First-principles data

formula; space group; method; remark; ΔE_f [eV atom⁻¹]; observed
rutile-type silica; -; PBE+D3(BJ); doubtful: it includes the strain energy of another functional's geometry; -2.69; formation enthalpy -874.4 kJ/mol (stishovite, 298 K)
Cd₄SnSiO₈; No. 216; DFT-PBE; -; -1.45; -
ZnSnO₂; No. 99; DFT (r2SCAN); doubtful: it includes the strain energy of another functional's geometry; -1.24; -
LiSbO₂; No. 166; MACE-MPA-0 (machine-learned potential); -; -1.40; -
CaPbTi₂O₆; No. 123; RPBE; -; -2.63; -
CuPbAs; P42/mmc; SevenNet-0 (machine-learned potential); -; 0.24; -
Er₂TcCo₃; No. 194; DFT-PBE; -; -0.20; -
Ta₂Mo₂Se₇Te; No. 6; PET-OMAD-S (machine-learned potential); doubtful: it includes the strain energy of another functional's geometry; -0.69; -
Rb5NaSe3; P-62m; r2SCAN+D3(BJ); doubtful: it includes the strain energy of another functional's geometry; -1.12; -
Zr₃Si₃N₈; No. 44; DFT (r2SCAN); doubtful: it includes the strain energy of another functional's geometry; -1.18; -
Sc₃InN₄; No. 221; RPBE; -; -1.12; -
HfZrNb₂Se₈; No. 10; MACE-MPA-0 (machine-learned potential); -; -0.73; -
SnC₃O₈; No. 5; DFT-PBE; doubtful: it includes the strain energy of another functional's geometry; -0.94; -
Ga₆As₅Sb; No. 8; DFT-PBE; doubtful: it includes the strain energy of another functional's geometry; -0.28; -
ScZn₂Se₃F; No. 187; DFT-PBEsol; -; -1.32; -
Pt₂SnSi; No. 31; DFT-PBEsol; -; -0.63; -
In₂AlSb₃; No. 164; DFT-PBE; -; 0.03; -
InPbSi; No. 194; MS2; doubtful: it includes the strain energy of another functional's geometry; 0.46; -
PtNi₃Ti₂Si₂; No. 6; DFT-PBE; -; -0.65; -
ScAlN2; P4/mmm; DFT (LDA); -; -1.78; -
TaNbVN₃; No. 38; SCAN; doubtful: it includes the strain energy of another functional's geometry; -1.30; -
CuZnO₂; No. 160; DFT (r2SCAN); doubtful: it includes the strain energy of another functional's geometry; -1.07; -
HfTiGe₂; No. 166; DFT-PBEsol; -; -0.57; -
Sn₂HfS₆; No. 164; PET-OMat-S+D3(BJ) (machine-learned potential); -; -0.93; -